First-principles data

When a C atom (in C2H5Ga; bonded to 3 H and C) of the adsorbed product of the step O-H* + O-GaEt2* → (O)2GaEt* + C2H6 (earlier: GaEt3 binds at O-H and loses Et as C2H6) on amorphous SiO2 with 4.1 OH per nm² (coverage 0.69 per nm²) is calculated with HSE06 ΔSCF on r²SCAN+rVV10 geometries (remark: its lab check passed, but had no case like this; one small patch, and a learned potential made the glass; the surface is metastable, as it has a lower form; the product may have lower forms), the binding energy Eb of the carbon 1s level with respect to the vacuum level of the surface without adsorbates (calibrated to one measured line) is 290.53 eV.